decomposition of chemisorbed or physisorbed AlFI to surface-bound AlI and F on Al/Co-terminated CoAl(110) by RPBE//rev-vdW-DF2 (remark: a bond is so stretched that an adsorbate may be little more than its pieces) → ETS − EIS, with the adsorbed reactant as initial state 1.30 eV